Crystal & Case & Theory & Remark & In-plane stress along the cell's 5.34 Å edge (of the equally strained bulk crystal, positive if tensile) [GPa] & In-plane stress perpendicular to the cell's 5.34 Å edge (of the equally strained bulk crystal, positive if tensile) [GPa] & In-plane shear stress magnitude along the cell's 5.34 Å edge (of the equally strained bulk crystal) [GPa] & Surface stress along the cell's 5.34 Å edge (positive if tensile) [N/m] & Surface stress perpendicular to the cell's 5.34 Å edge (positive if tensile) [N/m] & Magnitude of the shear surface stress along the cell's 5.34 Å edge [N/m] \\
\hline
M-phase (P21/c) HfO2 (-101) film with 8 layers of metal ions and vacuum on both sides & εxx = εyy = +3%, clean slab & r2SCAN+rVV10 & not checked against measurements & 12.46 & 10.98 & 0.01 & -5.05 & 1.41 & 0.01 \\